Calculated properties

Within optB88-vdW//r2SCAN+rVV10, the reaction Ru(EtCp)2 → C14H17Ru* + H* (by C-H scission; Ru(EtCp)2 = bis(ethylcyclopentadienyl)ruthenium) at a full inhibitor layer of butylamine (bound by BuNH2 → C4H10N* + ½ H2; 2.5 per nm²), less one molecule per cell, on bare Ru(0001) (1.57 nm² cell) (remark: not checked against measurements; the inhibitors move aside, over an unknown barrier) is found to have a reaction energy from the separated reactants to the adsorbed products of -2.45 eV. Mo(OH)F4* → MoOF4* + H* on Mo(110) was studied in r2SCAN+rVV10//rev-vdW-DF2 (remark: this method puts whole depositions too far uphill), where its ΔE_r (each adsorbed species calculated separately) equals -0.75 eV.